Calculated properties

Q: What does DFT (LDA) give for monoclinic BaSrSc$_2$F$_{10}$ (C2) (remark: doubtful)?
A: The average electron effective mass is 5.55 mₑ.

Task: estimate the rVV10 result for C20H14N4 (P-1) (at 3 GPa).
Answer: average electron effective mass 1.60 mₑ